crystal & space group & method & result \\
\hline
Sc$_4$CoPt$_3$ & Pmmm & r²SCAN & density of states at the Fermi level with spin-orbit coupling 0.30 per eV per atom; spin-orbit-corrected cohesive energy E$_{coh}$ 5.58 eV atom⁻¹ \\
Fr$_2$KAm$_2$Si$_4$O$_{14}$ & Cmmm & r²SCAN & density of states at the Fermi level with spin-orbit coupling 0.00 per eV per atom \\
PtCuSb4 & P21/c & r²SCAN & density of states at the Fermi level with spin-orbit coupling 0.45 per eV per atom \\
Ba$_2$AuGe & P2$_1$/m & r²SCAN & density of states at the Fermi level with spin-orbit coupling 0.62 per eV per atom \\
MgAg$_8$Sn$_2$ & C2/m & r²SCAN & density of states at the Fermi level with spin-orbit coupling 0.26 per eV per atom \\
TiTcRhSn & F$\bar{4}$3m & r²SCAN & density of states at the Fermi level with spin-orbit coupling 0.03 per eV per atom \\
RuRhPt & Imm2 & r²SCAN & density of states at the Fermi level with spin-orbit coupling 1.05 per eV per atom; spin-orbit-corrected cohesive energy E$_{coh}$ 5.51 eV atom⁻¹ \\
Y$_3$HfZr$_2$N$_6$ & C2/m & r²SCAN & density of states at the Fermi level with spin-orbit coupling 0.23 per eV per atom; spin-orbit-corrected cohesive energy E$_{coh}$ 6.82 eV atom⁻¹ \\